Calculated properties

r2SCAN+rVV10 run on zinc-blende InP in F4̄3m, No. 216, Ar interstitial (Arᵢ) finished: shortest Ar–In separation, defect charge 0 = 2.73 angstrom